rev-vdW-DF2 run on cyclo[C(CH₃)CH₂CH₂CH₂CH₂CH](ads) on Mo(110) finished: smallest bond length between H of the adsorbate and Mo of the surface = 1.94 Å, smallest bond length between C of the adsorbate and Mo of the surface = 2.21 Å, longest C–C bond in the adsorbed species = 1.54 Å, r_max(C–H), adsorbate-internal bonds = 1.19 Å
r2SCAN+rVV10 run on atomic H adsorbed on a free monolayer of MoS2, with one top S in 16 missing, surface coverage 0.72 /nm² finished: shortest H_ads–Mo_surf bond distance = 2.00 Å
rev-vdW-DF2 run on atomic hydrogen on the silicon-terminated (112) face of tetragonal MoSi₂ precovered with fluorine at 16.9 atoms/nm², cell cross-section 1.24 nm^2 (remark: the surface itself rearranges; may include a further rebuilding of the surface) finished: smallest bond length between H of the adsorbate and Mo of the surface = 1.75 Å, smallest bond length between H of the adsorbate and Si of the surface = 1.78 Å